## tetragonal Cu4 Rh5 [I4/mmm], lattice fixed to that of Rh5Pt4
r²SCAN results
magnetic moment: 0.6 μB per atom

## Rh4CuAl3 [Pmmm]
PET-OMAD-S (machine-learned potential) results
V/N: 13 Å³ per atom

## tetragonal Co1 Cu3 Ni1 Pt1 [P4mm]
EAM (force field) results
remark: doubtful: it relaxed to a cell whose proportions differ from the given one's by over 8%; without LO-TO splitting
highest Γ-point phonon frequency: 290 cm^-1

## trigonal Pt1 Se6 Sn1 Ti1 [P3m1], +2% [1-100] uniaxial strain
r2SCAN+D3(BJ) results
589 nm reflectivity: 44.54 %
n(589 nm): 3.832
extinction coefficient k at 589 nm: 2.071
n(193 nm): 2.250
extinction coefficient k at 193 nm: 2.000

## cubic La1 Sn1 [Pm-3m]
PBEsol+SOC results
electronic density of states near the Fermi level (within about 0.2 eV): 1.456 states/eV per atom

## tetragonal Ni2 Si3 V1 [I-42d]
SevenNet-l3i5 (machine-learned potential) results
Hill-averaged shear modulus G_H: 36.81 GPa
VRH-averaged elastic modulus E: 103.7 GPa
Γ-point frequency of the computational cell's topmost phonon branch: 427.8 cm^-1
ΔE vs. P-4m2 order: -6.235 meV atom⁻¹
Voigt-Reuss-Hill Poisson ratio ν_VRH: 0.408
longitudinal sound velocity v_l (polycrystalline): 6.723 km s⁻¹

## tetragonal Ba3 Hf2 O9 Sn1 [P4/mmm], external pressure of 1.5 GPa
GGA-PBEsol results
theoretical electronic band gap: 2.8 eV

## monoclinic Mg1 Se3 Si1 Te1 Tl2 [Cm]
r²SCAN results
theoretical minimum vertical band gap: 1.058 eV

## tetragonal As1 Rh1 Zr1 [P4/nmm]
OFR2 results
theoretical electronic band gap: 0.0 eV

## orthorhombic Ag3 Co1 Ni4 [Cmmm]
HISS results
theoretical electronic band gap: 0.0 eV

## tetragonal Ni1 Ru4 [I4/mmm]
PET-OMat-S (machine-learned potential) results
Hill-averaged shear modulus G_H: 138.8 GPa
VRH-averaged elastic modulus E: 352.7 GPa
second-order elastic constant C11: 487.8 GPa
second-order elastic constant C12: 84.73 GPa
second-order elastic constant C13: 201.8 GPa
second-order elastic constant C33: 350.9 GPa

## C14H16N2Se6 [P-1], at 4 GPa
rVV10 results
V/N: 10 Å³ per atom

## cubic Ni1 Se8 Zn5 [F-43m]
MACE-MPA-0 (machine-learned potential) results
remark: without LO-TO splitting
highest Γ-point phonon frequency: 220 cm^-1

## cubic Cr1 Fe1 Mn2 [Fm-3m]
PBEsol+DMFT results
max. long-lived d moment (PM state): 2.093 μ_B
largest instantaneous d-electron local moment: 2.825 μ_B

## K3SbO4 [P-43n]
LDA results
remark: doubtful: it includes the strain energy of another functional's geometry
E_form: -1.8 eV/atom

## Al4Se4TeS [Pmm2]
r²SCAN results
V/N: 28 Å³ per atom